DFT results

Within PBEsol+DMFT, RbFeSe2 (I-4m2) (remark: not the ground state) is found to have a theoretical band gap of 0.00 eV.

Ga3AlAsSb3 (Pmm2) was studied in DFT (LDA), where its volume equals 26.4 Å³ per atom.

1T-NbTe2 (P-3m1) (at 0.5 GPa) was studied in BEEF-vdW, where its density of states within about 0.2 eV of the Fermi level equals 0.707 states/eV per atom and its mean Fermi velocity equals 4.138 10⁵ m/s.

Within r2SCANh, Tl2MnSnS4 (I-42m) is found to have a net moment of 0.00 μB per atom.

Ga5AlP4As2 (P3m1) was studied in DFT-PBEsol, where its hole mass (harmonic mean over directions) equals 0.197 m_e, its shear modulus (Hill average) equals 46.50 GPa, its Young's modulus (Hill average) equals 115.1 GPa, its elastic constant C11 equals 139.4 GPa and its elastic constant C12 equals 42.85 GPa.

Mg4Cd2Te5Se (P1) was studied in hybrid DFT (HSE06), where its theoretical band gap equals 2.51 eV.

Ir2SeSF2 (Pm) was studied in optB88-vdW, where its energy of mixing from IrSF and IrSeF in the R3m structure equals -1.035 meV/atom.

Within DFT-PBEsol, CoAl5 (P4/mmm) is found to have a resistivity at 300 K of 8.0 μΩ cm.

Ta4Cr (R-3m) was studied in OFR2, where its volume equals 16.5 Å³ per atom.

Mn3Si2Al (Cmmm) (using the Mn3Ga2Al cell parameters) was studied in DFT (r2SCAN), where its mean distance to the nearest neighbour equals 2.639 Å and its mean distance from the Si site to its 12 nearest neighbours equals 2.665 Å.

Within hybrid DFT (HSE06), Pb2Zn3STe4 (R3m) is found to have a mean electron mass of 0.68 electron masses.

Within DFT (r2SCAN), Y3AsS2 (P-3m1) (using the Sc3AsS2 cell parameters) is found to have a mean distance to the nearest neighbour of 2.641 Å and a mean distance from the Y site to its 6 nearest neighbours of 2.651 Å.

GaInNAs (Pmn2_1) was studied in DFT (LDA), where its density of states within about 0.2 eV of the Fermi level equals 0.024 states/eV per atom.

Within DFT (r2SCAN), AgAl2O3Br (Cm) is found to have a mean distance from the Br site to its 2 nearest neighbours of 2.555 Å.

HfMo3C2N2 (P-3m1) was studied in MACE-MPA-0 (machine-learned potential) (remark: without LO-TO splitting), where its top optical phonon equals 541 cm⁻¹.

Within mBJ, SnSSe (I4_1md) (uniaxially strained by +1% along [110]) is found to have a theoretical smallest direct gap of 1.411 eV.

Y2Sc2Si2N (I4/mmm) was studied in PET-OMat-S (machine-learned potential), where its volume equals 19.8 Å³ per atom.

NiBiSe (Pmn2_1) was studied in hybrid DFT (HSE06), where its theoretical band gap equals 0.00 eV.

Ba2Ni2Pt (P-3m1) was studied in DFT (r2SCAN), where its density equals 6.496 g/cm³, its mean distance to the nearest neighbour equals 2.595 Å, its lattice constant a equals 4.333 Å, its lattice constant c equals 9.232 Å, its mean distance from Ni to its 6 nearest neighbours equals 2.539 Å and its mean distance from Pt to its 6 nearest neighbours equals 2.517 Å.

Within hybrid DFT (HSE06), Pb3Hg2ZnS6 (P3m1) is found to have an energy of formation of -0.39 eV per atom.

Al2Tl2OSe3 (P3m1) was studied in hybrid DFT (HSE06) (remark: without LO-TO splitting), where its top optical phonon equals 446 cm⁻¹.

Within DFT-PBEsol, BaAuSiGe2 (I4mm) is found to have a resistivity times mean free path, ρλ (along c) of 57.28 10⁻¹⁶ Ω m².

Within DFT (r2SCAN), calcium trisulfide (Aea2) (-2.25% (001) biaxial strain, out-of-plane dimension fixed) (remark: doubtful) is found to have a mean electronic relative permittivity of 5.781 and a long-wavelength refractive index (mean over directions) of 2.404.

Within DFT-PBEsol, ZrTi2O6 (Cm) (7.5 GPa) is found to have a theoretical band gap of 3.00 eV.